DFT results

Crystal & Case & Theory & Remark & Transition level above valence band of amorphous Hf0.5Zr0.5O2 (+2/+1) [eV] \\
\hline
oxygen vacancy near the a-Hf$_{0.5}$Zr$_{0.5}$O$_2$/a-SiO$_2$ interface & d$_{int}$ = 1.2 Å (in a-Hf$_{0.5}$Zr$_{0.5}$O$_2$, from interface #1) & r²SCAN & one site in one model; a metastable level in HSE06; a nearby site is lower; a lower state of another sort isn't counted; a lower structure may be missing; the same calculation in HSE06 missed its lab check & 3.22 \\